DFT results

| crystal | symmetry | case | theory | softest optical mode frequency at q = 0 (negative if unstable) [cm-1] |
|---|---|---|---|---|
| PdCu3 | Pm-3m | on the lattice of PdAu3 | DFT-PBEsol | 63.02 |